{"formula": "Cu2Au3", "sg": "#12", "xc": "DFT (r2SCAN)", "absorptive part of the interband relative permittivity at 0.5 eV": 61, "absorptive part of the interband relative permittivity at 0.75 eV": 27, "absorptive part of the interband relative permittivity at 1 eV": 11, "absorptive part of the interband relative permittivity at 1.25 eV": 5.0, "absorptive part of the interband relative permittivity at 1.5 eV": 2.9, "absorptive part of the interband relative permittivity at 2 eV": 7.5}
{"formula": "UFeSi", "sg": "Pnma", "xc": "DFT (r2SCAN)", "absorptive part of the interband relative permittivity at 0.5 eV": 62, "absorptive part of the interband relative permittivity at 0.75 eV": 49, "absorptive part of the interband relative permittivity at 1 eV": 39, "absorptive part of the interband relative permittivity at 1.25 eV": 37, "absorptive part of the interband relative permittivity at 1.5 eV": 34, "absorptive part of the interband relative permittivity at 2 eV": 23}